Compound & Space group & Case & Functional & Remark & E_a,eff for V_Pd-mediated diffusion along [001] at 300 °C (formation + migration) [eV] & Q_eff ∥ c (300 °C, Pd antisite-vacancy pair, formation + migration) [eV] & Q_eff ∥ c (300 °C, Si antisite-vacancy pair, formation + migration) [eV] & Effective activation energy for divacancy-mediated diffusion along the c axis at 300 °C (formation + migration) [eV] \\
\hline
PdSi & Pnma & 0.2 at.% excess Pd & PBEsol + dilute-defect thermodynamics & the same calculation in r2SCAN missed its lab check on diffusion in compounds; a lower path may exist & 4.14 & 1.50 & 7.09 & 2.62 \\